* interstitial O in non-crystalline InGaZnO4, at a site where it rests at charge 0 as a peroxide ion, with O bonded to Ga at 1.91 Å, In at 2.13 Å, and O bonded to In at 2.19 Å, In at 2.33 Å: HISS (remark: a learned potential made the glass; not checked against measurements, and a related check on crystals missed; a single hole may be bound too weakly; one site in one model; includes a lasting rearrangement of the glass) U_eff -0.89 eV